At the DFT (r2SCAN) level, MnSi2 (#123) shows a density of states within about 0.2 eV of the Fermi level of 0.464 states/eV per atom, a mean Fermi velocity of 2.260 10⁵ m/s, a spin polarisation near the Fermi level of -79.26 % and a largest spin moment on one atom of 0.791 μB.
At the DFT (r2SCAN) level, Al3Au2CuTi2Hf (#38) shows a formation energy of -0.48 eV/atom.
According to optB88-vdW, 2H-WSe2 (#194) (+4.5% shear strain between [11-20] and [0001]) has an energy relative to the unstrained cell of 1.756 meV/atom and a shear stress of 0.554 GPa.
According to DFT (PBEsol), Mg4ZnSe5 (R3m) (-1.5% uniaxial strain along [1-100]) has a lowest optical phonon at the zone centre (negative if imaginary) of 29.59 cm⁻¹.